Relaxed structures from a DFT study of HCO adsorbed on Mo(110) precovered with 2.7 N(CH3)2 per nm²

They can include metastable forms and reference structures, such as a clean host or a free molecule. Learned potentials proposed many of the starting structures, and made any amorphous part.

A slab (C7H19Mo64N3O), relaxed in rev-vdW-DF2 with the first 32 atoms held:
94
Lattice="10.9074 0 0 -3.6358 10.2836 0 0 0 22.5" pbc="T T F"
Mo 0 0 6
Mo 2.727 0 6
Mo 5.454 0 6
Mo 8.181 0 6
Mo -0.909 2.571 6
Mo 1.818 2.571 6
Mo 4.545 2.571 6
Mo 7.272 2.571 6
Mo -1.818 5.142 6
Mo 0.909 5.142 6
Mo 3.636 5.142 6
Mo 6.363 5.142 6
Mo -2.727 7.713 6
Mo 0 7.713 6
Mo 2.727 7.713 6
Mo 5.454 7.713 6
Mo 0.909 1.285 8.226
Mo 3.636 1.285 8.226
Mo 6.363 1.285 8.226
Mo 9.089 1.285 8.226
Mo 0 3.856 8.226
Mo 2.727 3.856 8.226
Mo 5.454 3.856 8.226
Mo 8.181 3.856 8.226
Mo -0.909 6.427 8.226
Mo 1.818 6.427 8.226
Mo 4.545 6.427 8.226
Mo 7.272 6.427 8.226
Mo -1.818 8.998 8.226
Mo 0.909 8.998 8.226
Mo 3.636 8.998 8.226
Mo 6.363 8.998 8.226
Mo 5.439 0.003 10.437
Mo 1.784 2.546 10.403
Mo 5.467 7.714 10.431
Mo 2.707 0.002 10.465
Mo 8.171 0.02 10.472
Mo -0.892 2.565 10.46
Mo 4.541 2.566 10.467
Mo 7.275 2.565 10.478
Mo 0.907 5.149 10.499
Mo 6.353 5.143 10.46
Mo 9.086 5.149 10.461
Mo 3.632 5.16 10.482
Mo -2.714 7.691 10.455
Mo 0.002 7.697 10.487
Mo 2.757 7.702 10.471
Mo 7.271 10.28 10.48
Mo 6.34 8.941 12.549
Mo 0.941 9.011 12.55
Mo 3.629 9.006 12.53
Mo 3.693 1.305 12.565
Mo 0.03 3.798 12.581
Mo 2.696 3.778 12.616
Mo 5.449 3.919 12.635
Mo 8.166 3.905 12.553
Mo 7.295 6.437 12.608
Mo 9.06 1.23 12.696
Mo 0.826 1.258 12.69
Mo 6.375 1.369 12.691
Mo 4.579 6.416 12.703
Mo -0.911 6.513 12.709
Mo -1.773 9.053 12.693
Mo 1.793 6.414 12.782
C 3.837 4.726 14.15
O 3.33 6.059 14.306
N 1.404 0.06 14.448
N 7.702 1.28 14.453
N 0.365 6.407 14.472
H 3.386 0.889 14.74
H 7.854 3.402 14.801
H 0.243 4.267 14.765
H 0.48 8.517 14.817
H 3.944 9.43 14.765
H 6.753 9.471 14.822
H 4.272 4.382 15.108
C 7.565 0.105 15.33
C 2.47 0.602 15.306
C 0.348 5.218 15.334
C 7.762 2.444 15.353
C 0.468 7.56 15.379
C -3.295 9.909 15.368
H 6.618 0.146 15.9
H 2.122 1.5 15.851
H 1.292 5.125 15.904
H -0.052 0.477 15.959
H 8.632 2.369 16.035
H 6.841 2.529 15.963
H -0.503 5.263 16.04
H 1.396 7.501 15.98
H -0.825 10.135 16.046
H 8.404 0.04 16.05
H -0.402 7.606 16.064
H -2.919 9.136 16.066

A slab (C7H19Mo64N3O), relaxed in rev-vdW-DF2 with the first 32 atoms held:
94
Lattice="10.9074 0 0 -3.6358 10.2836 0 0 0 22.5" pbc="T T F"
Mo 0 0 6
Mo 2.727 0 6
Mo 5.454 0 6
Mo 8.181 0 6
Mo -0.909 2.571 6
Mo 1.818 2.571 6
Mo 4.545 2.571 6
Mo 7.272 2.571 6
Mo -1.818 5.142 6
Mo 0.909 5.142 6
Mo 3.636 5.142 6
Mo 6.363 5.142 6
Mo -2.727 7.713 6
Mo 0 7.713 6
Mo 2.727 7.713 6
Mo 5.454 7.713 6
Mo 0.909 1.285 8.226
Mo 3.636 1.285 8.226
Mo 6.363 1.285 8.226
Mo 9.089 1.285 8.226
Mo 0 3.856 8.226
Mo 2.727 3.856 8.226
Mo 5.454 3.856 8.226
Mo 8.181 3.856 8.226
Mo -0.909 6.427 8.226
Mo 1.818 6.427 8.226
Mo 4.545 6.427 8.226
Mo 7.272 6.427 8.226
Mo -1.818 8.998 8.226
Mo 0.909 8.998 8.226
Mo 3.636 8.998 8.226
Mo 6.363 8.998 8.226
Mo 8.181 0.015 10.436
Mo 0.902 5.129 10.438
Mo -2.722 7.704 10.442
Mo 0.018 -0.001 10.47
Mo 2.71 0.005 10.463
Mo -0.907 2.577 10.481
Mo 1.806 2.591 10.461
Mo 4.551 2.566 10.452
Mo 7.249 2.572 10.453
Mo -1.805 5.126 10.469
Mo 3.647 5.136 10.492
Mo 6.356 5.132 10.487
Mo -0.003 7.714 10.47
Mo 2.742 7.71 10.486
Mo 5.444 7.731 10.462
Mo 1.83 10.275 10.461
Mo 9.04 1.246 12.546
Mo 3.693 1.275 12.553
Mo 6.356 1.346 12.603
Mo 2.666 3.857 12.567
Mo 1.803 6.389 12.633
Mo -0.924 6.468 12.56
Mo 7.282 6.456 12.551
Mo 0.882 9.038 12.618
Mo 6.346 8.969 12.553
Mo 0.861 1.237 12.693
Mo -0.002 3.772 12.697
Mo 5.555 3.876 12.706
Mo 8.227 3.904 12.706
Mo -1.744 9.037 12.701
Mo 3.664 8.985 12.659
Mo 4.495 6.386 12.773
O 2.114 8.189 14.128
C 3.233 7.347 14.224
N -1.317 3.921 14.461
N 5.039 5.025 14.481
N -2.285 10.259 14.455
H -1.201 6.067 14.742
H 3.297 0.836 14.797
H 9.414 1.821 14.842
H 3.093 4.138 14.776
H 6.949 5.936 14.822
H 6.651 9.439 14.778
C 3.99 4.467 15.346
C -1.161 5.111 15.312
H 3.462 7.199 15.294
C -3.345 9.743 15.337
C 2.433 0.417 15.352
C 9.549 2.776 15.385
C 6.098 5.495 15.383
H 4.369 3.589 15.901
H -0.197 5.087 15.853
H -2.989 8.866 15.909
H 2.07 1.205 16.042
H -0.417 2.694 15.965
H 6.51 4.663 15.988
H -0.806 9.858 15.952
H -0.046 0.232 16.056
H 8.705 2.876 16.095
H 3.621 5.214 16.077
H 8.929 5.183 16.056
H 5.714 6.276 16.07

A slab (C7H19Mo64N3O), relaxed in rev-vdW-DF2 with the first 32 atoms held:
94
Lattice="10.9074 0 0 -3.6358 10.2836 0 0 0 22.5" pbc="T T F"
Mo 0 0 6
Mo 2.727 0 6
Mo 5.454 0 6
Mo 8.181 0 6
Mo -0.909 2.571 6
Mo 1.818 2.571 6
Mo 4.545 2.571 6
Mo 7.272 2.571 6
Mo -1.818 5.142 6
Mo 0.909 5.142 6
Mo 3.636 5.142 6
Mo 6.363 5.142 6
Mo -2.727 7.713 6
Mo 0 7.713 6
Mo 2.727 7.713 6
Mo 5.454 7.713 6
Mo 0.909 1.285 8.226
Mo 3.636 1.285 8.226
Mo 6.363 1.285 8.226
Mo 9.089 1.285 8.226
Mo 0 3.856 8.226
Mo 2.727 3.856 8.226
Mo 5.454 3.856 8.226
Mo 8.181 3.856 8.226
Mo -0.909 6.427 8.226
Mo 1.818 6.427 8.226
Mo 4.545 6.427 8.226
Mo 7.272 6.427 8.226
Mo -1.818 8.998 8.226
Mo 0.909 8.998 8.226
Mo 3.636 8.998 8.226
Mo 6.363 8.998 8.226
Mo 2.719 -0.001 10.445
Mo 1.805 2.532 10.417
Mo 9.987 2.575 10.443
Mo 0.012 7.697 10.45
Mo 5.482 7.699 10.431
Mo 5.443 0.021 10.457
Mo 8.184 0.009 10.483
Mo 10.885 0.001 10.462
Mo 4.54 2.566 10.499
Mo 7.287 2.579 10.464
Mo 0.913 5.139 10.486
Mo 3.636 5.143 10.469
Mo 6.355 5.15 10.478
Mo -1.823 5.159 10.481
Mo 2.742 7.694 10.468
Mo 8.176 7.708 10.483
Mo 0.95 1.32 12.548
Mo -1.808 9.036 12.549
Mo 0.907 8.95 12.545
Mo 3.638 9.004 12.515
Mo 8.197 3.797 12.574
Mo 0 3.852 12.588
Mo 5.462 3.935 12.613
Mo 6.318 1.224 12.69
Mo 9.019 1.255 12.696
Mo 3.656 1.352 12.71
Mo 2.715 3.8 12.652
Mo -0.91 6.351 12.705
Mo 4.622 6.428 12.682
Mo 1.775 6.473 12.687
Mo 7.266 6.535 12.711
Mo 6.401 9.043 12.692
C 3.702 4.9 14.165
O 3.231 6.238 14.248
N 9.53 0.006 14.45
N -2.269 6.419 14.449
N 4.995 1.101 14.465
H 1.131 9.22 14.674
H 3.95 9.41 14.748
H 0.577 0.839 14.803
H 8.434 4.291 14.778
H -2.083 8.537 14.781
H 5.484 3.118 14.952
H 4.111 4.609 15.145
C 8.552 5.246 15.335
C -2.161 7.581 15.343
C 4.807 9.821 15.323
C 1.156 10.169 15.265
C 10.575 0.515 15.353
C 5.135 2.194 15.443
H 0.205 10.222 15.828
H 8.038 0.365 15.939
H 10.207 1.383 15.931
H -1.435 5.131 15.941
H 4.183 2.407 15.965
H 7.682 5.333 16.014
H -1.263 7.502 15.986
H 7.851 7.673 15.99
H 5.16 9.015 15.996
H 1.982 10.019 15.988
H 7.269 10.019 16.067
H 5.901 1.931 16.2

A slab (C7H19Mo64N3O), relaxed in rev-vdW-DF2 with the first 32 atoms held:
94
Lattice="10.9074 0 0 -3.6358 10.2836 0 0 0 22.5" pbc="T T F"
Mo 0 0 6
Mo 2.727 0 6
Mo 5.454 0 6
Mo 8.181 0 6
Mo -0.909 2.571 6
Mo 1.818 2.571 6
Mo 4.545 2.571 6
Mo 7.272 2.571 6
Mo -1.818 5.142 6
Mo 0.909 5.142 6
Mo 3.636 5.142 6
Mo 6.363 5.142 6
Mo -2.727 7.713 6
Mo 0 7.713 6
Mo 2.727 7.713 6
Mo 5.454 7.713 6
Mo 0.909 1.285 8.226
Mo 3.636 1.285 8.226
Mo 6.363 1.285 8.226
Mo 9.089 1.285 8.226
Mo 0 3.856 8.226
Mo 2.727 3.856 8.226
Mo 5.454 3.856 8.226
Mo 8.181 3.856 8.226
Mo -0.909 6.427 8.226
Mo 1.818 6.427 8.226
Mo 4.545 6.427 8.226
Mo 7.272 6.427 8.226
Mo -1.818 8.998 8.226
Mo 0.909 8.998 8.226
Mo 3.636 8.998 8.226
Mo 6.363 8.998 8.226
Mo 10.899 0.003 10.443
Mo 6.376 5.142 10.428
Mo -0.005 7.707 10.444
Mo -0.908 10.237 10.421
Mo 8.195 0.006 10.455
Mo -0.91 2.587 10.474
Mo 1.821 2.566 10.474
Mo 4.553 2.566 10.461
Mo 7.256 2.586 10.49
Mo 0.926 5.13 10.457
Mo 3.645 5.13 10.454
Mo 9.087 5.137 10.485
Mo 2.72 7.733 10.47
Mo 5.452 7.727 10.48
Mo 8.157 7.713 10.463
Mo 1.821 10.278 10.507
Mo 4.542 6.38 12.547
Mo -1.763 9.017 12.549
Mo 3.577 1.242 12.641
Mo 9.109 1.218 12.572
Mo 0.908 1.286 12.582
Mo 6.412 1.32 12.634
Mo 2.751 3.831 12.635
Mo 1.822 6.385 12.55
Mo -0.895 6.468 12.55
Mo 0.015 3.78 12.705
Mo 5.472 3.92 12.671
Mo 8.232 3.975 12.674
Mo 7.308 6.473 12.687
Mo 0.927 9.035 12.714
Mo 3.574 8.962 12.718
Mo 6.282 8.961 12.689
C 4.162 2.627 14.144
O 5.593 2.591 14.242
N -1.349 3.855 14.441
N 6.836 7.746 14.45
N 2.226 8.793 14.484
H 2.188 6.61 14.645
H 9.361 1.729 14.771
H -1.141 5.974 14.773
H 4.905 6.872 14.796
H -2.1 8.573 14.761
H 5.994 0.572 15.047
H 3.733 2.933 15.115
C 2.088 7.547 15.25
C 9.427 2.688 15.329
C -1.263 5.021 15.332
C 7.896 8.272 15.324
C 5.757 7.315 15.352
C 2.236 9.866 15.501
H 1.116 7.509 15.776
H 8.724 5.131 15.94
H 5.354 8.167 15.935
H 7.542 9.157 15.885
H -0.599 2.587 15.992
H 8.514 2.771 15.951
H -0.395 4.931 16.015
H 2.894 7.452 16.004
H 6.12 6.543 16.059
H 8.232 7.508 16.053
H 1.291 9.873 16.078
H 3.072 9.706 16.209

A slab (C6H18Mo64N3), relaxed in rev-vdW-DF2 with the first 32 atoms held:
91
Lattice="10.9074 0 0 -3.6358 10.2836 0 0 0 22.5" pbc="T T F"
Mo 0 0 6
Mo 2.727 0 6
Mo 5.454 0 6
Mo 8.181 0 6
Mo -0.909 2.571 6
Mo 1.818 2.571 6
Mo 4.545 2.571 6
Mo 7.272 2.571 6
Mo -1.818 5.142 6
Mo 0.909 5.142 6
Mo 3.636 5.142 6
Mo 6.363 5.142 6
Mo -2.727 7.713 6
Mo 0 7.713 6
Mo 2.727 7.713 6
Mo 5.454 7.713 6
Mo 0.909 1.285 8.226
Mo 3.636 1.285 8.226
Mo 6.363 1.285 8.226
Mo 9.089 1.285 8.226
Mo 0 3.856 8.226
Mo 2.727 3.856 8.226
Mo 5.454 3.856 8.226
Mo 8.181 3.856 8.226
Mo -0.909 6.427 8.226
Mo 1.818 6.427 8.226
Mo 4.545 6.427 8.226
Mo 7.272 6.427 8.226
Mo -1.818 8.998 8.226
Mo 0.909 8.998 8.226
Mo 3.636 8.998 8.226
Mo 6.363 8.998 8.226
Mo 5.444 0.001 10.443
Mo 1.814 2.574 10.444
Mo 0.005 0.003 10.479
Mo 2.709 0.007 10.465
Mo 8.173 0.013 10.468
Mo -0.886 2.565 10.461
Mo 4.557 2.564 10.461
Mo 7.282 2.56 10.479
Mo 6.36 5.142 10.454
Mo 9.086 5.147 10.466
Mo 0.901 5.156 10.483
Mo 3.629 5.152 10.465
Mo -2.717 7.692 10.455
Mo -0.008 7.705 10.487
Mo 2.738 7.708 10.455
Mo 5.456 7.707 10.451
Mo 6.346 8.95 12.549
Mo 0.922 9.036 12.549
Mo 3.688 1.313 12.563
Mo 0.037 3.785 12.578
Mo 2.726 3.856 12.587
Mo 5.448 3.889 12.596
Mo 8.173 3.903 12.561
Mo 4.519 6.399 12.608
Mo 7.305 6.429 12.609
Mo 3.626 8.956 12.555
Mo 9.06 1.226 12.696
Mo 0.83 1.252 12.696
Mo 6.388 1.347 12.687
Mo 1.805 6.356 12.704
Mo -0.918 6.523 12.707
Mo -1.773 9.044 12.703
N 0.444 6.406 14.445
N 1.39 0.041 14.454
N 7.708 1.267 14.453
H 3.366 0.87 14.755
H 7.861 3.391 14.797
H 0.245 4.272 14.759
H 0.625 8.519 14.791
H 3.971 9.417 14.772
H 6.73 9.458 14.815
C 7.57 0.094 15.332
C 2.456 0.567 15.321
C 7.755 2.435 15.35
C 0.355 5.226 15.321
C 0.54 7.562 15.349
C -3.316 9.888 15.365
H 6.613 0.128 15.887
H 2.106 1.451 15.886
H 6.824 2.526 15.942
H 1.273 5.108 15.931
H -0.071 0.455 15.96
H 8.615 2.358 16.045
H -0.52 5.306 15.995
H 1.431 7.479 16.001
H -0.363 7.649 15.985
H -0.837 10.085 16.045
H 8.397 0.042 16.067
H -2.948 9.109 16.06
